h-BN [P63/mmc], B on N's site, at the measured lattice, charge -1, spin 1/2, about C3v symmetry, nucleus: B with 3 B at 1.57 Å, part of the defect and with the most spin by DD-PBE0 on HSE06 geometries -> ¹¹B isotropic HFCC 25.2 MHz, ¹¹B anisotropic hyperfine constant b (A∥ = a + 2b) 24.5 MHz, ¹¹B nuclear quadrupole coupling eQV_zz/h 4.52 MHz, net unpaired spin inside the atomic Voronoi polyhedron 0.438 electrons